DFT results

- pyrite-type NiS2 (space group Pa-3): DFT-r2SCAN rms displacement along one axis at 298 K (Ni) 0.077 Å, rms displacement along one axis at 298 K (S) 0.070 Å
- Mg2GeI6 (space group P-31m): r2SCAN+rVV10 rms displacement along one axis at 298 K (Mg) 0.148 Å, rms displacement along one axis at 298 K (Ge) 0.141 Å, rms displacement along one axis at 298 K (I) 0.135 Å
- A-site-ordered perovskite LaMn3Cr4O12: r2SCAN+U rms displacement along one axis at 298 K (La) 0.059 Å, rms displacement along one axis at 298 K (Mn) 0.070 Å, rms displacement along one axis at 298 K (Cr) 0.052 Å, rms displacement along one axis at 298 K (O) 0.070 Å
- ZnSiTeO6 (space group P-31c): DFT-r2SCAN rms displacement along one axis at 298 K (Zn) 0.083 Å, rms displacement along one axis at 298 K (Si) 0.059 Å, rms displacement along one axis at 298 K (Te) 0.054 Å, rms displacement along one axis at 298 K (O) 0.068 Å
- LaSc3S6 (space group P2_1/m): DFT-r2SCAN rms displacement along one axis at 298 K (La) 0.078 Å, rms displacement along one axis at 298 K (Sc) 0.088 Å, rms displacement along one axis at 298 K (S) 0.084 Å
- ZnInCrS4 (space group Imma): DFT-r2SCAN rms displacement along one axis at 298 K (Zn) 0.097 Å, rms displacement along one axis at 298 K (In) 0.094 Å, rms displacement along one axis at 298 K (Cr) 0.077 Å, rms displacement along one axis at 298 K (S) 0.083 Å
- AuAlSe2 (space group P4_2/m): r2SCAN+rVV10 rms displacement along one axis at 298 K (Au) 0.160 Å, rms displacement along one axis at 298 K (Al) 0.150 Å, rms displacement along one axis at 298 K (Se) 0.149 Å
- MgTa2O6 (space group Pmn2_1): DFT-r2SCAN rms displacement along one axis at 298 K (Mg) 0.084 Å, rms displacement along one axis at 298 K (Ta) 0.060 Å, rms displacement along one axis at 298 K (O) 0.076 Å
- KNdGeS4 (space group P2_1): r2SCAN+rVV10 rms displacement along one axis at 298 K (K) 0.165 Å, rms displacement along one axis at 298 K (Nd) 0.107 Å, rms displacement along one axis at 298 K (Ge) 0.105 Å, rms displacement along one axis at 298 K (S) 0.121 Å
- RbBi(SCN)4 (space group P21212): DFT-r2SCAN rms displacement along one axis at 298 K (Rb) 0.198 Å, rms displacement along one axis at 298 K (Bi) 0.138 Å, rms displacement along one axis at 298 K (C) 0.153 Å, rms displacement along one axis at 298 K (N) 0.168 Å, rms displacement along one axis at 298 K (S) 0.175 Å
- CsGdHgSe3 (space group Cmcm): r2SCAN+rVV10 rms displacement along one axis at 298 K (Cs) 0.154 Å, rms displacement along one axis at 298 K (Gd) 0.107 Å, rms displacement along one axis at 298 K (Hg) 0.140 Å, rms displacement along one axis at 298 K (Se) 0.112 Å
- kurgantaite SrCaB5O9Cl·H2O: DFT-r2SCAN rms displacement along one axis at 298 K (Sr) 0.113 Å, rms displacement along one axis at 298 K (Ca) 0.093 Å, rms displacement along one axis at 298 K (H) 0.174 Å, rms displacement along one axis at 298 K (B) 0.074 Å, rms displacement along one axis at 298 K (O) 0.090 Å, rms displacement along one axis at 298 K (Cl) 0.130 Å
- V3As2O9 (space group P4bm): r2SCAN+U+rVV10 rms displacement along one axis at 298 K (V) 0.075 Å, rms displacement along one axis at 298 K (As) 0.079 Å, rms displacement along one axis at 298 K (O) 0.096 Å
- Ba2Mg2P3 (space group C2/m): r2SCAN+rVV10 rms displacement along one axis at 298 K (Ba) 0.097 Å, rms displacement along one axis at 298 K (Mg) 0.099 Å, rms displacement along one axis at 298 K (P) 0.092 Å
- Al2Te2Se (space group Imm2): r2SCAN+rVV10 rms displacement along one axis at 298 K (Al) 0.112 Å, rms displacement along one axis at 298 K (Te) 0.107 Å, rms displacement along one axis at 298 K (Se) 0.128 Å
- MgGa2SiAs4 (space group I-42m): DFT-r2SCAN rms displacement along one axis at 298 K (Mg) 0.108 Å, rms displacement along one axis at 298 K (Ga) 0.096 Å, rms displacement along one axis at 298 K (Si) 0.086 Å, rms displacement along one axis at 298 K (As) 0.089 Å
- Ca2(BO3)Cl (space group P2_1/c): DFT-r2SCAN rms displacement along one axis at 298 K (Ca) 0.087 Å, rms displacement along one axis at 298 K (B) 0.083 Å, rms displacement along one axis at 298 K (O) 0.094 Å, rms displacement along one axis at 298 K (Cl) 0.110 Å
- Ba3CrNb2O9 (space group P-3m1): r2SCAN+U rms displacement along one axis at 298 K (Ba) 0.072 Å, rms displacement along one axis at 298 K (Cr) 0.055 Å, rms displacement along one axis at 298 K (Nb) 0.053 Å, rms displacement along one axis at 298 K (O) 0.075 Å
- Na10SrSn12 (space group I-43m): DFT-r2SCAN rms displacement along one axis at 298 K (Na) 0.189 Å, rms displacement along one axis at 298 K (Sr) 0.106 Å, rms displacement along one axis at 298 K (Sn) 0.151 Å
- BaY2MgO5 (space group Immm): DFT-r2SCAN rms displacement along one axis at 298 K (Ba) 0.091 Å, rms displacement along one axis at 298 K (Y) 0.062 Å, rms displacement along one axis at 298 K (Mg) 0.078 Å, rms displacement along one axis at 298 K (O) 0.085 Å
- L10 PdZn: DFT-r2SCAN rms displacement along one axis at 298 K (Pd) 0.082 Å, rms displacement along one axis at 298 K (Zn) 0.086 Å
- Sr3Al2MoO9 (space group P-3m1): DFT-r2SCAN rms displacement along one axis at 298 K (Sr) 0.073 Å, rms displacement along one axis at 298 K (Al) 0.060 Å, rms displacement along one axis at 298 K (Mo) 0.050 Å, rms displacement along one axis at 298 K (O) 0.077 Å
- Rb2AgCl3 (space group Pnma): r2SCAN+rVV10 rms displacement along one axis at 298 K (Rb) 0.156 Å, rms displacement along one axis at 298 K (Ag) 0.179 Å, rms displacement along one axis at 298 K (Cl) 0.160 Å
- KNaNdNbO5 (space group P4/nmm): DFT-r2SCAN rms displacement along one axis at 298 K (K) 0.163 Å, rms displacement along one axis at 298 K (Na) 0.094 Å, rms displacement along one axis at 298 K (Nd) 0.075 Å, rms displacement along one axis at 298 K (Nb) 0.069 Å, rms displacement along one axis at 298 K (O) 0.098 Å
- VWO4 (space group P-1): r2SCAN+U rms displacement along one axis at 298 K (V) 0.059 Å, rms displacement along one axis at 298 K (W) 0.053 Å, rms displacement along one axis at 298 K (O) 0.072 Å
- RuAsP (space group Pmn21): DFT-r2SCAN rms displacement along one axis at 298 K (Ru) 0.049 Å, rms displacement along one axis at 298 K (As) 0.058 Å, rms displacement along one axis at 298 K (P) 0.059 Å
- SrHCl (space group P4/nmm): DFT-r2SCAN rms displacement along one axis at 298 K (Sr) 0.097 Å, rms displacement along one axis at 298 K (H) 0.155 Å, rms displacement along one axis at 298 K (Cl) 0.113 Å
- Rb2GeSi3O9 (space group P6_3/m): DFT-r2SCAN rms displacement along one axis at 298 K (Rb) 0.107 Å, rms displacement along one axis at 298 K (Ge) 0.061 Å, rms displacement along one axis at 298 K (Si) 0.063 Å, rms displacement along one axis at 298 K (O) 0.089 Å
- monoclinic Gd2SiO5: DFT-r2SCAN rms displacement along one axis at 298 K (Gd) 0.069 Å, rms displacement along one axis at 298 K (Si) 0.065 Å, rms displacement along one axis at 298 K (O) 0.089 Å
- BaSbF5 (space group Pbcm): DFT-r2SCAN rms displacement along one axis at 298 K (Ba) 0.101 Å, rms displacement along one axis at 298 K (Sb) 0.112 Å, rms displacement along one axis at 298 K (F) 0.156 Å
- AgCr(PO4)2 (space group P-1): r2SCAN+U rms displacement along one axis at 298 K (Ag) 0.108 Å, rms displacement along one axis at 298 K (Cr) 0.068 Å, rms displacement along one axis at 298 K (P) 0.070 Å, rms displacement along one axis at 298 K (O) 0.094 Å
- Sn2(SO4)3 (space group R-3): r2SCAN+rVV10 rms displacement along one axis at 298 K (Sn) 0.097 Å, rms displacement along one axis at 298 K (S) 0.093 Å, rms displacement along one axis at 298 K (O) 0.122 Å